chlorinated α-Al2O3 (0001), terminal Cl at 5.1 nm⁻², bridging OH at 5.1 nm⁻², N atom (in C9H24HfN3; bonded to 2 C and Hf) of the adsorbed product of the step O-H* + Hf(NEtMe)4 → O-Hf(NEtMe)3* + HNEtMe, adsorption density 0.73 nm⁻²
functional: r²SCAN+rVV10
remark: the product may have lower forms
shortest N–C bond length: 1.45 Å
largest bond length d(N–C): 1.48 Å
bond length d(N-Hf): 1.99 Å
height relative to the topmost heavy atom of the surface before adsorption: 2.0 Å

adsorbate-free Cu (111) facet, N atom (bonded to 3 C, and to Cu of the surface) of intact adsorbed (3-dimethylaminopropyl)dimethylindium, adsorption density 1.14 nm⁻²
functional: r²SCAN+rVV10
remark: partly dissociated, with a bond stretched by over 18%; at best metastable, as a reacted form is lower
shortest N–C bond length: 1.47 Å
largest bond length d(N–C): 1.49 Å
N(adsorbate)-Cu(surface) bond distance: 2.20 Å
height relative to the topmost heavy atom of the surface before adsorption: 2.4 Å

bare, unpassivated (001) surface of the C54 polymorph of TiSi2, N atom (in C6H18N3Ti; bonded to 2 C and Ti, and to Ti of the surface; one of 2 alike) of reacted TiCp(NMe2)3 (split into C6H18N3Ti (on Si and Ti) and C5H5 (on Ti)), adsorption density 0.64 nm⁻²
functional: r²SCAN+rVV10
remark: the thin slab distorts; the surface is metastable, as it has a lower form; other products may be lower
shortest N–C bond length: 1.47 Å
largest bond length d(N–C): 1.48 Å
bond length d(N-Ti): 2.19 Å
N(adsorbate)-Ti(surface) bond distance: 2.19 Å
height relative to the topmost heavy atom of the surface before adsorption: 2.3 Å

AlN(0001) with 3/4 ML of F (1 ML = one per top-layer Al atom), N atom (bonded to 2 C and Hf; one of 2 alike) of intact adsorbed Hf(NMe2)4, adsorption density 1.00 nm⁻²
functional: r²SCAN+rVV10
remark: the slab has an unscreened polarization field; partly dissociated, with a bond stretched by over 18%; a bond of the surface opens
shortest N–C bond length: 1.45 Å
largest bond length d(N–C): 1.46 Å
bond length d(N-Hf): 2.03 Å
height relative to the topmost heavy atom of the surface before adsorption: 2.7 Å